DFT results

When a B atom (in BH2; bonded to 2 H, and to 3 Al of the surface) of the adsorbed product of the step BH3 → BH2* + H* on bare Al(111) (coverage 0.91 per nm²) is calculated with PBEsol ΔSCF on r2SCAN+rVV10 geometries (remark: not checked against measurements; the product may have lower forms), the XPS chemical shift of B 1s vs. B bonded to 3 H in BH₃(g) (adsorbate-free surface work function added) is -6.28 eV.